Within r2SCAN, NiPtGe2 (space group Pmn21) is found to have a calculated bandgap of 0.0 eV.